| Formula | System | Functional | Remark | Change in apparent activation energy relative to the clean surface, both measured from the gas phase [eV] |
|---|---|---|---|---|
| the reaction Mo(CH2CHCH2)Cp(CO)2* + O* → MoCp(CO)2* + CH2CH(CH2)O* on Mo(110) precovered with 4.6 O per nm² | 1.75 nm² cell | rev-vdW-DF2 | this method missed its lab check on clean surfaces' barriers; only an estimate, as no saddle converged; the clean surface's cell may differ in width; the clean surface's value is doubtful | 1.05 |
| reaction Rh(acac)(cod)* → Rh(cyclo[CCH2CH2CHCHCH2CH2CH])(acac)* + H* on Rh(211) precovered with 7.9 NH per nm² | 1.78 nm² cell, acac: acetylacetonate, cod: 1,5-cyclooctadiene | r²SCAN+rVV10//rev-vdW-DF2 | the same calculation in rev-vdW-DF2 missed its lab check on clean surfaces' barriers; the surface itself rearranges; the layer rearranges into a higher form than its reference, and a lower one may exist; the clean surface was searched harder than the layer; the slab's lower magnetic state isn't used; it binds differently on the clean surface | 3.42 |
| the reaction HCHO* → CH2* + O* on Ru(0001) precovered with 1.3 cod per nm² | 1.59 nm² cell, cod: 1,5-cyclooctadiene | rev-vdW-DF2 | this method missed its lab check on clean surfaces' barriers; the clean surface's cell may differ in width | -0.01 |